Calculated properties

| Crystal | Space group | System | Functional | Density of states within about 0.4 eV of the Fermi level [states/eV per atom] |
|---|---|---|---|---|
| Ti3Ni4 | R-3 | Si substituting for Ti, 1 in 12 | r2SCAN | 0.742 |